Q: What does DFT (PBEsol) give for CsKRb2Mg4Sb4 (#107)?
A: The lowest optical phonon at the zone centre (negative if imaginary) is 56.59 cm⁻¹.

Task: estimate the DFT-LDA result for Zr2IrNi3 (#166).
Answer: volume 13.9 Å³/atom

Task: estimate the DFT (PBEsol) result for Hf2VMo2 (#166).
Answer: volume 16.8 Å³/atom

Task: estimate the PET-OMat-S (machine-learned potential) result for LiBaAgVSe4 (#82).
Answer: volume 26.7 Å³/atom

Task: estimate the MS2 result for half-Heusler ScRhTe.
Answer: volume 20.3 Å³/atom

Task: estimate the r2SCAN meta-GGA result for CdZn6O7 (#160).
Answer: hole mass (harmonic mean over directions) 0.619 m_e

Q: What does PBEsol+DMFT give for CrTiSi2C4 (#156)?
A: The largest lasting moment of a d shell in the paramagnet is 1.376 μB and the largest instantaneous moment of a d shell is 2.229 μB.

Q: What does HSE06 hybrid DFT give for CoCuPt8 (#65)?
A: The calculated band gap is 0.00 eV.

Q: What does HSE06 hybrid DFT give for MnRuNiAl (#216)?
A: The volume is 13.0 Å³/atom.

Task: estimate the SevenNet-0 (machine-learned potential) result for Fe4Pd6ZnAg (#139).
Answer: volume 14.5 Å³/atom

Task: estimate the DFT (PBEsol) result for Mn3HgTe4 (#160) (remark: not the ground state).
Answer: calculated band gap 0.00 eV

Q: What does MACE-MPA-0 (machine-learned potential) give for ScAlN2 (#166) (under biaxial strain of +1% in the (0001) plane)?
A: The energy relative to the unstrained cell is 3.294 meV/atom and the mean in-plane stress, positive in tension is 5.181 GPa.